Computed values

With transition-state theory on r2SCAN+rVV10, we obtain for the reaction Si-C + HBr → Si-Br + H-C of one molecule with one Si-C bond in a-SiOC (9 at.% C, H-free, Si₄₂C₁₀O₆₄ supercell) (at one 1.88 Å bond picked for a low transition state, with the attacked Si bonded to 2 O and 2 C, and the leaving C to 4 Si at angles of 87°, 109° and 139° to the bond) (remark: not checked against measurements; the glass is a bond-switching model; rough, as the saddle's unstable mode wasn't resolved; no tunnelling or back reaction) a base-10 logarithm of the ZPE-inclusive rate prefactor in s⁻¹ at 25 °C of 11.2, a log10 of the reaction rate constant k in s⁻¹ at 400 °C, starting from the molecular precursor state beside the bond of -1.8, a log10 of the reaction rate per bond in s⁻¹ at 400 °C, in equilibrium with the gas at 1 bar of -5.5, a base-10 logarithm of the ZPE-inclusive rate prefactor in s⁻¹ at 400 °C of 11.4, a log10 of the reaction rate constant k in s⁻¹ at 900 °C, starting from the molecular precursor state beside the bond of 3.8 and a log10 of the reaction rate per bond in s⁻¹ at 900 °C, in equilibrium with the gas at 1 bar of -0.9.